Simulation summary

Task: estimate the DFT (r2SCAN) result for Hf2MnSi2 in P4/mbm.
Answer: density 9.51 g/cc, ΔE vs. competing phases 53 meV atom⁻¹, E_coh 5.78 eV per atom and DOS at the Fermi level 0.42 per eV per atom

Task: estimate the r2SCAN+rVV10 result for CdSnGeAsP in P1.
Answer: density 5.72 g/cc, ΔE vs. competing phases 82 meV atom⁻¹ and E_coh 3.15 eV per atom